First-principles data

| Crystal | Symmetry | System | Functional | D(E) averaged from about 0.2 eV below to about 0.2 eV above E_F [states/eV per atom] | Strain energy [meV per atom] | Mean in-plane stress (negative in compression) [GPa] |
|---|---|---|---|---|---|---|
| Hf2Zr2TiN5 | R-3m | +0.5% biaxial strain in the (0001) plane | GGA-PBEsol | 0.370 | 0.824 | 2.401 |